DFT results

TPSS gives NbSiC<sub>2</sub> [P6<sub>3</sub>mc, #186] a near-Fermi-level density of states (DOS, window half-width ≈ 0.2 eV) of 0.404 states/eV per atom. EAM (force field) predicts that Co2PtCuAl2 [P-4m2] (remark: doubtful: it relaxed to a cell whose proportions differ from the given one's by over 8%) has a polycrystalline shear modulus in the Voigt-Reuss-Hill approximation of 38.31 GPa, a VRH Young's modulus of 102.6 GPa, a C<sub>11</sub> of 163.8 GPa, a C<sub>12</sub> of 51.69 GPa, a C<sub>13</sub> of 97.19 GPa and a C<sub>33</sub> of 142.6 GPa. DFT-r2SCAN predicts that ramsdellite MnO2 [Pnma] has a calculated band-gap energy of 1.65 eV. Experiment gives MnO2 (β, P42/mnm) a band gap of 0.26 eV. DFT (LDA) gives GaAlAsSb [P3m1, #156] (uniaxial strain ε = +0.8% along [0001]) a volume per atom of 25.2 Å³/atom.